Simulation summary

gaseous Sb(tBu)Cl2 (name: (tert-butyl)dichloroantimony) was studied in ωB97M-V//ωB97X-D3(BJ), where its change in the cation's energy on relaxing from the neutral's geometry equals -0.53 eV.

Within ωB97M-V//ωB97X-D3(BJ), gaseous Co(CO)(NO)(thf) (name: carbonyl(nitrosyl)(tetrahydrofuran)cobalt) (remark: spin-contaminated) is found to have a change in the cation's energy on relaxing from the neutral's geometry of -0.30 eV.

gaseous Y(NH2)(NMe2)2 (name: amidobis(dimethylamido)yttrium) was studied in ωB97M-V//ωB97X-D3(BJ), where its change in the cation's energy on relaxing from the neutral's geometry equals -0.54 eV.

Within ωB97M-V//ωB97X-D3(BJ), gaseous CuF(hfac) (name: fluoro(hexafluoroacetylacetonato)copper) (remark: a ground state's spin is unsure) is found to have a change in the cation's energy on relaxing from the neutral's geometry of -0.41 eV.